Simulation summary

Crystal	Symmetry	Theory	Volume per atom [Å3/atom]
Al3Ir	No. 13	r2SCAN	14.4
O9Si4Sr	No. 5	PBEsol	10.9